formula & symmetry & functional & remark & energy relative to the composition-weighted average of CrGa4 and CrAl4 in their Im-3m forms [meV/atom] \\
\hline
CrAl2Ga2 & Fmmm & SevenNet-0 (machine-learned potential) & doubtful: the cell and its end members may not have kept one structure & -10.03 \\
CrAl3Ga & R-3m & SevenNet-0 (machine-learned potential) & doubtful: the cell and its end members may not have kept one structure & -6.305 \\